Crystal & Space group & System & Functional & Remark & Result \\
\hline
rhombohedral Mg4PtPd2Ag & R-3m & - & PET-OMat-S (machine-learned potential) & - & lowest optical-branch frequency at the BZ center (negative for an imaginary mode) 65.44 1/cm \\
monoclinic ordered Hf0.25Ti1.75BN & Cm & - & PET-OMat-S (machine-learned potential) & - & lowest optical-branch frequency at the BZ center (negative for an imaginary mode) 153.9 1/cm \\
CoNi5Si3 & I-4m2 & - & r²SCAN & - & lowest optical-branch frequency at the BZ center (negative for an imaginary mode) 130.9 1/cm \\
K2Cd & P6/mmm & - & HSE & - & lowest optical-branch frequency at the BZ center (negative for an imaginary mode) -36.90 1/cm \\
tetragonal ScPt5Ga2 & I4/mmm & - & PET-OMAD-S (machine-learned potential) & - & lowest optical-branch frequency at the BZ center (negative for an imaginary mode) 68.87 1/cm \\
triclinic C3H5NTe2 & P-1 & - & HSE06+D3(BJ) & - & lowest optical-branch frequency at the BZ center (negative for an imaginary mode) 31.39 1/cm \\
La4Si2O & I4/mmm & - & MACE-MPA-0 (machine-learned potential) & - & lowest optical-branch frequency at the BZ center (negative for an imaginary mode) 37.51 1/cm \\
tetragonal Pt2Ag3 & I4/mmm & - & r²SCAN & - & lowest optical-branch frequency at the BZ center (negative for an imaginary mode) 51.47 1/cm \\
monoclinic ZrTi6C2N5 & Cm & - & GFN1-xTB (tight binding) & - & lowest optical-branch frequency at the BZ center (negative for an imaginary mode) 150.7 1/cm \\
hexagonal ordered Hf0.5Ti0.5As0.5Sb0.5 & P6_3mc & - & HSE & - & lowest optical-branch frequency at the BZ center (negative for an imaginary mode) 72.04 1/cm \\
monoclinic C10H12N2 & Cc & - & r²SCAN+D3(BJ) & - & lowest optical-branch frequency at the BZ center (negative for an imaginary mode) 20.75 1/cm \\
triclinic C4H6O2Se2 & P-1 & on the lattice of C4H6O2S2 & r²SCAN+D3(BJ) & - & lowest optical-branch frequency at the BZ center (negative for an imaginary mode) 50.52 1/cm \\
orthorhombic Y2CrRu2 & Immm & - & MACE-MPA-0 (machine-learned potential) & doubtful: it relaxed to a cell whose proportions differ from the given one's by over 8% & lowest optical-branch frequency at the BZ center (negative for an imaginary mode) 55.27 1/cm \\
tetragonal UAg2Si2 & I4/mmm & - & GGA-PBEsol & - & lowest optical-branch frequency at the BZ center (negative for an imaginary mode) 100.3 1/cm \\
orthorhombic cadmium manganite & Imma & - & HSE03 & - & lowest optical-branch frequency at the BZ center (negative for an imaginary mode) 68.23 1/cm \\
tetragonal Y4AlS3 & I4/mmm & - & PET-OMat-S (machine-learned potential) & - & lowest optical-branch frequency at the BZ center (negative for an imaginary mode) 97.05 1/cm \\
orthorhombic KMg3CdP3 & Pmm2 & - & PET-OMat-S (machine-learned potential) & - & lowest optical-branch frequency at the BZ center (negative for an imaginary mode) 33.65 1/cm \\
monoclinic WMo10 & C2/m & - & GGA-PBEsol & - & lowest optical-branch frequency at the BZ center (negative for an imaginary mode) 89.45 1/cm \\
orthorhombic copper(I) dicyanamide & Cmcm & - & MACE-MPA-0+D3(BJ) (machine-learned potential) & doubtful: it relaxed to a cell whose proportions differ from the given one's by over 8% & lowest optical-branch frequency at the BZ center (negative for an imaginary mode) 31.57 1/cm \\
hexagonal PuRu2 & P6_3/mmc & - & MACE-MPA-0 (machine-learned potential) & - & lowest optical-branch frequency at the BZ center (negative for an imaginary mode) 17.71 1/cm \\
tetragonal ordered Ca2PBr0.5Cl0.5 & I-4 & - & MACE-MPA-0 (machine-learned potential) & - & lowest optical-branch frequency at the BZ center (negative for an imaginary mode) 54.70 1/cm \\
Ag2MnGeSe4 & I-42m & - & GGA-PBEsol & - & lowest optical-branch frequency at the BZ center (negative for an imaginary mode) 33.20 1/cm \\
cubic Ba4Co & Pm-3m & - & MACE-MPA-0 (machine-learned potential) & - & lowest optical-branch frequency at the BZ center (negative for an imaginary mode) 21.47 1/cm \\
LuY5Bi6 & C2/m & - & PET-OMAD-S (machine-learned potential) & - & lowest optical-branch frequency at the BZ center (negative for an imaginary mode) 27.16 1/cm \\
orthorhombic GaScO3 & Cmcm & - & SevenNet-0 (machine-learned potential) & - & lowest optical-branch frequency at the BZ center (negative for an imaginary mode) 98.89 1/cm \\
rhombohedral Mg2SrUO6 & R-3 & - & GGA-PBEsol & - & lowest optical-branch frequency at the BZ center (negative for an imaginary mode) 100.8 1/cm; mean high-frequency relative permittivity 3.997; isotropically averaged refractive index n(λ → ∞) 1.999; linear birefringence (e-ray index minus o-ray index) 0.146 \\
monoclinic Sn2InTe4 & P2/m & - & MACE-MPA-0 (machine-learned potential) & - & lowest optical-branch frequency at the BZ center (negative for an imaginary mode) 27.88 1/cm \\
tetragonal Au2CuSnTe4 & I-42m & - & PET-MAD-S 1.6 (machine-learned potential) & - & lowest optical-branch frequency at the BZ center (negative for an imaginary mode) 36.12 1/cm \\
orthorhombic Zn5MnPt6 & Immm & - & GGA-PBEsol & not the ground state & lowest optical-branch frequency at the BZ center (negative for an imaginary mode) 75.78 1/cm \\
orthorhombic Mg5Co6Al & Immm & - & MACE-MPA-0 (machine-learned potential) & - & lowest optical-branch frequency at the BZ center (negative for an imaginary mode) 30.29 1/cm \\
rhombohedral Nb2CoAl3 & R-3m & - & GGA-PBEsol & - & lowest optical-branch frequency at the BZ center (negative for an imaginary mode) 101.2 1/cm \\
triclinic C18H12ClN3O3 & P-1 & at 8 GPa & rVV10 & - & lowest optical-branch frequency at the BZ center (negative for an imaginary mode) 36.96 1/cm \\